unsupported 6-cation-layer (010) slab cleaved from ferroelectric o-Hf0.5Zr0.5O2 (Pca21), polar along c, Hf and Zr ordered in alternate layers, after adsorption of 1 HF on each face of the 27 Å² cell / one-shot HSE06 on r2SCAN+rVV10 orbitals and geometries (remark: not checked against measurements; sensitive to the arrangement of H; the k-mesh can miss a band edge) / ionisation energy (mean of both faces) 9.00 eV / electron affinity (mean of both faces) 3.27 eV / theoretical band gap (counting any surface states) 5.7 eV
amorphous In-Zn-O with In:Zn = 5:1, H atom (neighbours In at 2.03 Å (which has 5 O), In at 2.12 Å (5 O); nearest O at 2.20 and 2.54 Å) with the most spin in its sphere at interstitial H (charge 0; as H on metal; nearest metals In at 2.0 Å, In at 2.1 Å, Zn at 3.1 Å, In at 3.2 Å and In at 3.5 Å) / HSE06 on r2SCAN geometries (remark: a learned potential made the glass; the structure isn't a minimum in HSE06; this form is never the stable one in HSE06) / net s spin on the atom (in its PAW sphere) 0.242 electrons
low-density amorphous structure of InGaZnO4 at 5.24 grams per cubic centimetre, In atom (bonded to 5 O; 3.74 Å from the defect) at an O vacancy (charge +2; the missing O was bonded to 2 Ga and 1 Zn; nearest metals Zn at 2.8 Å, Ga at 3.0 Å, Ga at 3.1 Å, Ga at 3.1 Å and Zn at 3.1 Å) / r2SCAN (remark: such values missed their lab check, which had only other elements; a learned potential made the glass; includes a lasting rearrangement of the glass) / quadrupole coupling C_Q of ¹¹⁵In -332 MHz / field-gradient asymmetry η 0.71
initially clean InP(110) after adsorption of 10.9 F atoms per nm², reaction 1/2 F2(g) → F(surface), cell area 1.47 nm² / HSE06//r2SCAN+rVV10 (remark: r2SCAN+rVV10 missed its lab check on metals; a rebuilt layer, which a real surface needn't reach) / mean reaction energy (from zero up to this coverage) -3.37 eV / mean reaction energy (from 8.2 per nm² up to this coverage) -3.48 eV
anatase TiO2 in I41/amd, Fe on Ti's site, charge +2, spin 2, about Cs symmetry, nucleus: Ti with 6 O at 1.89 to 2.03 Å, 3.02 Å from the atom with the most spin / DD-PBE0 on HSE06 geometries (remark: not checked against measurements; a lower, rearranged state exists; the sign means little, as η is near 1) / quadrupole coupling eQVzz/h of ⁴⁷Ti -8.11 MHz
Al(CH3)3F on Al/Ir-terminated IrAl(110) / r2SCAN+rVV10//rev-vdW-DF2 (remark: the same calculation in rev-vdW-DF2 missed its lab check) / formation energy (against Al(s), CH4(g), HF(g) and H2(g)) -1.53 eV
α-Al2O3 in R-3c, C on Al's site next to Zr on Al's site, charge +2, C3 symmetry / RPBE at r2SCAN's lattice / mean distance from C to 3 O neighbours (for the defect's C) 1.306 Å
OH-terminated α-cristobalite SiO2(101) bearing 4.9 single Si–OH groups per square nanometer, O atom (in C3H7AlO; bonded to C and Al; accepting an H bond from O) of the adsorbed product of the step O-AlMe(OiPr)* + H → O-Al(OiPr)* + CH4 (earlier: AlMe2(OiPr) monomer binds at O-H and loses Me as CH4), at a coverage of 0.61/nm² / r2SCAN on r2SCAN+rVV10 geometries (remark: the product may have lower forms) / Bader charge of O (ground state) -1.37 e / Bader charge of O (with the core hole, counting its charge) -0.80 e / adsorbate's gain of Bader electrons with the core hole (which overstates the charge transfer) 0.15
dmap adsorbed on Ni/Si-terminated NiSi(010) (axes b < a < c), dmap: 1-dimethylamino-2-propoxide / rev-vdW-DF2 / net Bader charge on the adsorbate -0.83 e / work function change on adsorption (one adsorbate per 1.16 nm²) -1.39 eV / highest harmonic wavenumber of the adsorbate 3047 cm-1
SiH3Cl adsorbed on the clean Ru(0001) surface, coverage 0.99 per nm², reacted: split into SiCl (on Ru) and 3 × H (on Ru), 3 Si-H bonds opened / r2SCAN+rVV10 in VASP (remark: this method missed its lab check) / reactive adsorption energy from the gas (negative if exothermic) -3.95 eV
nonpolar orthorhombic Pbcn Hf0.5Zr0.5O2 co-doped with 3.12% Al on the cation sublattice and 1.56% F on the anion sublattice, fully relaxed Zr16Hf15AlO63F supercell, one special quasi-random structure / r2SCAN+rVV10 / effective coordination number of Al 5.9 / mean bond length of Al 1.935 Å / effective coordination number of Hf 5.8 / mean bond length of Hf 2.079 Å / effective coordination number of Zr 5.8 / mean bond length of Zr 2.094 Å
Cl-doped amorphous In-Zn-O (one Cl_O, In:Zn = 1:3), site-averaged / HSE06 (relaxed in HSE06) (remark: a learned potential made the glass; not checked against measurements) / reaction energy of filling the O vacancy (negative if favourable) (from ½Cl2, charge 0 when empty and +1 when filled, Fermi level at the conduction band minimum) -1.85 eV / reaction energy of filling the O vacancy (negative if favourable) (from ½Cl2, charge +2 when empty and +1 when filled, Fermi level at the conduction band minimum) -1.29 eV